Calculated properties

ωB97X-D3(BJ) predicts that gaseous TaO(OH)(OtBu)2⁺ (doublet, cation of: bis(tert-butoxo)(hydroxo)oxotantalum) has a Hirshfeld charge on the Ta atom of 1.01 e, a Hirshfeld charge on the lone O on the central Ta of -0.15 e, a Hirshfeld charge on the hydroxo ligand of -0.06 e, a Hirshfeld charge on each tert-butoxo ligand of 0.10 e, a Hirshfeld spin population on the Ta atom of 0.02 and a Hirshfeld spin population on the lone O on the central Ta of 0.90.